DFT results

Sr2FeGa3 (P63/mmc, #194) was studied in r²SCAN, where its width of hyperbolic range equals 0.00 eV and its mean interband ε2 from 800 to 2500 nm equals 45.
La8Ag (I4/mmm) was studied in r²SCAN, where its width of hyperbolic range equals 0.00 eV and its mean interband ε2 from 800 to 2500 nm equals 70.
Within r²SCAN, GdNiAl2 (Cmcm, #63) is found to have a width of hyperbolic range of 0.00 eV and a mean interband ε2 from 800 to 2500 nm of 27.
Y3Cu2In4 (C2/m) was studied in r²SCAN, where its width of hyperbolic range equals 0.00 eV and its mean interband ε2 from 800 to 2500 nm equals 28.